K3VO4 in I-42m, (100) slab, 11.1 Å film by BLYP -> VBM depth below vacuum 4.0 eV
Ag2CdI4 in I-42m, (101) surface, 11.3 Å film by r2SCAN -> VBM depth below vacuum 6.3 eV
MgZrN2 in I41/amd, (101) surface, 8.0 Å film by HSE06 -> VBM depth below vacuum 4.9 eV
Fr2Tl3I5 in C2/m, (010) slab, 5.1 Å film by HSEsol -> VBM depth below vacuum 5.7 eV